Calculated properties

When Bi on Si's site next to Pt on Si's site in diamond cubic Si [Fd-3m] (charge 0, spin 1/2, about Cs symmetry, nucleus: Si with 3 Si at 2.34 Å and 1 Bi at 2.62 Å, 4.34 Å from the atom with the most spin, mean of 2 alike) is calculated with DD-PBE0 on HSE06 geometries (remark: the ground state is unsure; the isotropic part lacks core polarization), the Si-29 contact hyperfine constant is -9.34 MHz and the anisotropic ²⁹Si hyperfine constant b (A∥ = a + 2b) is -4.72 MHz.
When Re incorporated on the Si sublattice in 4H-silicon carbide [P63mc, no. 186] (4H polytype, charge +2, spin 1/2, on the quasi-cubic site of Si, about C1 symmetry, nucleus: Si with 4 C at 1.86 to 1.92 Å, 3.11 Å from the atom with the most spin, mean of 3 alike) is calculated with DD-PBE0 on HSE06 geometries (remark: the isotropic part lacks core polarization), the Si-29 contact hyperfine constant is -50.1 MHz and the anisotropic ²⁹Si hyperfine constant b (A∥ = a + 2b) is -4.41 MHz.